| Formula | Space group | System | Method | Remark | Mean distance from N to 3 Mo neighbours (for the defect's N) [Å] | Net spin moment [μB] |
|---|---|---|---|---|---|---|
| molybdenite (molybdenum disulfide) | P6₃/mmc, #194 | S-site vacancy complexed with N substituting for S, 2H phase, experimental lattice constants, charge state +1, C_3v symmetry | r2SCAN | the structure may be metastable in r2SCAN | 1.930 | 0 |